Calculated properties

1. Cs2TeCl4Br2 (No. 139): PET-OMat-S+D3(BJ) (machine-learned potential) volume 33.8 Å³ per atom